DFT results

Crystal	Theory	Al–N distance in the transition state, breaking bond [Å]	TS imaginary mode frequency with a frozen slab (absolute value) [cm^-1]	Transition-state net Bader charge of the adsorbate [e]	Change in forward activation energy on including zero-point energy [eV]
the reaction AlH(N(CH3)3)* → AlH* + N(CH3)3* on Rh(111)	rev-vdW-DF2	3.26	71	1.23	-0.07